- amorphous SiO2 with 4.1 OH per nm², bis(cyclopentadienyl)ruthenium adsorbed on a full inhibitor layer of trimethoxy(propyl)silane (bound by Si(nPr)(OMe)3 + H* → SiC5H13O2* + CH4O; 2.8 per nm²), 1.45 nm² cell: HSE06-D3(BJ)//r2SCAN+rVV10 (remark: not checked against measurements; one patch of a glass that a learned potential made; the slab has a lower form) ΔE_ads for the molecularly adsorbed state (negative = stable) -0.55 eV
- clean Ru(0001), pyridine adsorbed, 1.01 nm² cell: optB88-vdW//r2SCAN+rVV10 (remark: not checked against measurements) ΔE_ads for the molecularly adsorbed state (negative = stable) -2.14 eV
- clean TiN (100) facet, MoO2Cl2 adsorbed on a full inhibitor layer of ethanol (bound by EtOH → C2H5O* + ½ H2; 6.7 per nm²), less one molecule per cell,, 1.78 nm² cell: optB88-vdW//r2SCAN+rVV10 (remark: not checked against measurements) ΔE_ads for the molecularly adsorbed state (negative = stable) -3.64 eV
- clean Mo(110), MoO2Cl2 adsorbed on a full inhibitor layer of 1,2,4-triazole (bound by triazole → C2H3N3*; 2.6 per nm²), 1.54 nm² cell: optB88-vdW//r2SCAN+rVV10 (remark: not checked against measurements) ΔE_ads for the molecularly adsorbed state (negative = stable) -2.56 eV
- amorphous Si3N4 with 4.3 NH2 and 4.3 NH per nm², MoCl5 adsorbed on a full inhibitor layer of octylphosphonic acid (bound by OctPO3H2 + NH2* → PC8H18O3* + NH3; 4.3 per nm²), 1.16 nm² cell: rev-vdW-DF2//r2SCAN+rVV10 (remark: not checked against measurements; one patch of a glass that a learned potential made; the slab has a lower form) ΔE_ads for the molecularly adsorbed state (negative = stable) -0.45 eV
- bare NiSi(010), in the setting Pnma, whose b is the shortest axis, butanethiol adsorbed, 1.13 nm² cell: RPBE//r2SCAN+rVV10 (remark: not checked against measurements; the slab has a lower form) ΔE_ads for the molecularly adsorbed state (negative = stable) -0.12 eV
- amorphous Al₂O₃ surface bearing 7.2 OH groups per nm², MoCl5 adsorbed on a full inhibitor layer of trichloro(propyl)silane (bound by Si(nPr)Cl3 + H* → SiC3H7Cl2* + HCl; 2.7 per nm²), 1.11 nm² cell: r2SCAN+rVV10 (remark: not checked against measurements; one patch of a glass that a learned potential made; the slab has a lower form) ΔE_ads for the molecularly adsorbed state (negative = stable) -0.83 eV
- amorphous HfO₂ surface bearing 6.7 OH groups per nm², tetrakis(dimethylamido)hafnium adsorbed on a full inhibitor layer of butylamine (bound by BuNH2 + OH* → C4H10N* + H2O; 4.2 per nm²), less one molecule per cell,, 1.19 nm² cell: rev-vdW-DF2//r2SCAN+rVV10 (remark: not checked against measurements; one patch of a glass that a learned potential made; the adsorbed precursor has a lower state, perhaps behind a barrier) ΔE_ads for the molecularly adsorbed state (negative = stable) -0.76 eV
- clean W(110), H2 adsorbed on a full inhibitor layer of butanethiol (bound by BuSH → C4H9* + S* + ½ H2; 2.7 per nm²), 1.48 nm² cell: r2SCAN+rVV10 (remark: this method missed its lab check on layers' densities and losses) ΔE_ads for the molecularly adsorbed state (negative = stable) -0.08 eV
- amorphous Ta₂O₅ surface bearing 4.7 OH groups per nm², tris(acetylacetonato)ruthenium adsorbed, 1.27 nm² cell: optB88-vdW//r2SCAN+rVV10 (remark: not checked against measurements; crowded by its periodic images; one patch of a glass that a learned potential made; the slab has a lower form) ΔE_ads for the molecularly adsorbed state (negative = stable) -2.13 eV
- clean Cu(111), (cyclopentadienyl)tris(dimethylamido)hafnium adsorbed on a full inhibitor layer of pivalic acid (bound by tBuCOOH → C5H9O2* + ½ H2; 3.4 per nm²), 1.48 nm² cell: r2SCAN+rVV10 (remark: not checked against measurements) ΔE_ads for the molecularly adsorbed state (negative = stable) -0.62 eV
- wz-CoO(0001) with 5.7 bridging OH nm⁻², as a model of the native oxide on cobalt, tetrakis(dimethylamido)hafnium adsorbed on a full inhibitor layer of butanethiol (bound by BuSH + OH* → C4H9S* + H2O; 5.7 per nm²), less one molecule per cell,, 1.40 nm² cell: optB88-vdW//r2SCAN+rVV10 (remark: not checked against measurements; this method nearly closes the oxide's gap) ΔE_ads for the molecularly adsorbed state (negative = stable) -0.76 eV
- amorphous TiO₂ surface bearing 4.1 OH groups per nm², MoO2Cl2 adsorbed on a full inhibitor layer of bis(dimethylamino)dimethylsilane (bound by SiMe2(NMe2)2 + H* → SiC4H12N* + C2H7N; 2.0 per nm²), 1.46 nm² cell: r2SCAN+rVV10 (remark: not checked against measurements; one patch of a glass that a learned potential made) ΔE_ads for the molecularly adsorbed state (negative = stable) -1.20 eV
- clean Co(0001), bis(ethylcyclopentadienyl)ruthenium adsorbed on a full inhibitor layer of ethanol (bound by EtOH → C2H5O* + ½ H2; 5.4 per nm²), less one molecule per cell,, 1.47 nm² cell: rev-vdW-DF2//r2SCAN+rVV10 (remark: not checked against measurements; the reference layer relaxed to a lower form) ΔE_ads for the molecularly adsorbed state (negative = stable) -0.47 eV